{"formula": "La2InTe", "sg": "Pmmm", "xc": "r2SCAN+rVV10", "plasma energy [eV]": 3.04, "rms electron group velocity at E_F [×10⁵ m/s]": 4.24, "ρ_0 × λ [×10⁻¹⁶ Ω m²]": 23.9, "lowest free-carrier plasma energy [eV]": 2.54, "Drude plasma energy (maximum over directions) [eV]": 3.37, "resistivity × MFP along the best axis [×10⁻¹⁶ Ω m²]": 20.2}
{"formula": "LaAu₂Ga", "sg": "P6₃/mmc", "xc": "r²SCAN", "ρλ figure of merit along the worst transport axis [×10⁻¹⁶ Ω m²]": 22.8}
{"formula": "LiEuB₃S₆", "sg": "Cc", "xc": "r2SCAN shifted to the HSE06 gap", "computed optical absorption onset relative to E_g [eV]": 0.02, "absorption threshold for vertical transitions at α = 10 μm⁻¹ [eV]": 2.61, "α_dir(589 nm) [per μm]": 0.00, "limiting efficiency of a 0.5-micrometre-thick solar cell based on the direct absorption spectrum [%]": 10.3}
{"formula": "LaZrRh", "sg": "P4/nmm", "xc": "r²SCAN", "mean Bader atomic volume of lanthanum [Å3]": 26.5, "mean Bader atomic volume of zirconium [Å3]": 16.4, "mean Bader atomic volume of rhodium [Å3]": 31.3}
{"formula": "HoPaSe₄", "sg": "C2/m", "xc": "r2SCAN+rVV10", "electron effective mass m* [m_0]": 6.40}
{"formula": "ZrFePt6", "sg": "P4/mmm", "xc": "r²SCAN", "plasma energy [eV]": 2.98, "rms electron group velocity at E_F [×10⁵ m/s]": 3.33, "ρ_0 × λ [×10⁻¹⁶ Ω m²]": 20.9, "lowest free-carrier plasma energy [eV]": 2.94, "Drude plasma energy (maximum over directions) [eV]": 3.01, "resistivity × MFP along the best axis [×10⁻¹⁶ Ω m²]": 19.9}
{"formula": "C13H20O6S", "sg": "P-1", "xc": "r2SCAN+rVV10", "atomic volume [A^3/atom]": 7.9}
{"formula": "In₂Ir₂O₇", "sg": "Fd3̄m", "xc": "r²SCAN", "CIE L*": 51, "redness (a*)": -3, "CIELAB yellow-blue coordinate b*": -7, "C* value in CIELAB color space": 7}
{"formula": "Ag₂NCl₃", "sg": "C2/m", "xc": "HSE", "computed minimum direct band gap [eV]": 0.57, "computed E_g (with SOC) [eV]": 0.44, "computed smallest direct gap including spin–orbit coupling (SOC) [eV]": 0.56}
{"formula": "Zr₄RuPd", "sg": "Cmmm", "xc": "r²SCAN", "reflectance at 450 nm [%]": 55, "reflectance at 550 nm [%]": 59, "reflectance at 633 nm [%]": 60, "reflectance at 650 nm [%]": 60}
{"formula": "Zn3Mn9O16", "sg": "P-4m2", "xc": "r2SCAN+U", "E_form [eV atom⁻¹]": -1.99}
{"formula": "Y₅Rh₄Cu", "sg": "P4/mmm", "xc": "r²SCAN", "number of 4d electrons per yttrium atom in filled states": 2.0, "occupied Y 4d band centre relative to E_F [eV]": -2.42, "number of 4d electrons per rhodium atom in filled states": 8.4, "occupied Rh 4d band centre relative to E_F [eV]": -2.47, "number of 3d electrons per copper atom in filled states": 9.7, "occupied Cu 3d band centre relative to E_F [eV]": -3.07}
{"formula": "Cs₂KAl₃F₁₂", "sg": "R3̄m", "xc": "r²SCAN", "linear pressure coefficient of E_g [meV/GPa]": 154, "computed volume deformation potential of the band gap a_V [eV]": -6.76, "computed hydrostatic deformation potential of the lowest direct gap (dE/d ln V) [eV]": -6.76, "incompressibility K [GPa]": 43.8}
{"formula": "BaSi₆N₈", "sg": "Imm2", "xc": "r²SCAN", "average net Bader charge per Ba atom [e]": 1.58, "average net Bader charge per Si atom [e]": 2.92, "average net Bader charge per N atom [e]": -2.39}
{"formula": "Y₂Rh₄Zn₂B", "sg": "I4/mmm", "xc": "r²SCAN", "number of 2p electrons per boron atom in filled states": 2.6, "occupied B 2p band centre relative to E_F [eV]": -4.43}
{"formula": "ordered Ba₀.₅Ca₀.₅Au", "sg": "Amm2", "xc": "r²SCAN", "mean Bader atomic volume of barium [Å3]": 27.8, "mean Bader atomic volume of calcium [Å3]": 16.6, "mean Bader atomic volume of gold [Å3]": 37.0}